First-principles data

fivefold site of GaF3(01-12), ligand transfer F* + AlCl(CH3)2 → Cl* + AlF(CH3)2, which hands Cl to a top Ga atom (originally bonded to 5 F), 2.01 nm² cell by RPBE//r²SCAN+rVV10 (remark: not checked against measurements) -> energy of the lowest-energy bound state located relative to the separated reactants -1.70 eV
amorphous In-Zn oxide (In:Zn = 1:5), In atom (with a share of the trapped electrons; neighbours O at 2.15, 2.20, 2.22 and 2.28 Å; nearest metal Zn at 2.74 Å; 2.74 Å from the defect) at an O vacancy holding one H (charge -1; as H on metal; the missing O was bonded to 1 In and 3 Zn; nearest metals Zn at 1.8 Å, Zn at 2.0 Å, Zn at 2.2 Å, In at 2.7 Å and Zn at 3.0 Å) by HSE06 ΔSCF on r²SCAN geometries (remark: not checked against measurements; a learned potential made the glass; it may ionize in a larger cell; metals trap two of the electrons, and in HSE06 such forms are almost never as stable as charge +1; includes a lasting rearrangement of the glass; without the cell's charged background, about 0.2 eV higher per unit of positive charge) -> ΔEB(In 3d) with respect to the pristine-film In average -0.43 eV